First-principles data

According to DFT (PBEsol), Heusler HoCu2In (remark: 4f moments left out) has a magnetization M of 0.00 μB per atom.
At the r2SCAN meta-GGA level, Y2Ni3Rh in R-3m, No. 166 shows a magnetization M of 0.00 μB per atom.